DFT results

[r²SCAN] Nb-Pd-In compound NbPd4In (C2/m): E_f = -0.44 eV per atom
[r2SCAN+U] VO(H2PO4)2 (P4/ncc): calculated minimum direct band gap = 2.46 eV